rMS-RPBEl run on Ge3Sn8C (P3m1), +1.5% biaxial strain in the (0001) plane finished: computed electronic band gap = 0.00 eV
r2SCAN+D3(BJ) run on C6H2Cl2O4 (P21/c), at 3 GPa finished: longest H–neighbour distance in the first coordination sphere = 0.997 angstrom, volumetric strain = -11.58 %
r2SCAN meta-GGA run on MoLiPO (#51), +1.2% biaxial strain in the (100) plane finished: N(E) within ~0.2 eV of E_F = 0.597 states/eV per atom, strain energy = 1.715 meV/atom, average in-plane stress (tensile positive) = 1.981 GPa
optB88-vdW run on CsRb2AsO4 (I-42m) finished: atomic volume = 22.0 Å^3/atom
TASK run on InAl3Ga4As6Sb2 (#8) finished: computed minimum direct band gap = 1.192 eV
HSE06 hybrid DFT run on MgCaRb2Sb2 (#115), -1% uniaxial strain along [001] finished: computed electronic band gap = 1.79 eV
DFT (PBEsol) run on Cu3KRb2As2 (#166) finished: electron band mass = 0.43 m₀
optB86b-vdW+U run on CdLi2SiSe4 (#121) finished: atomic volume = 24.0 Å^3/atom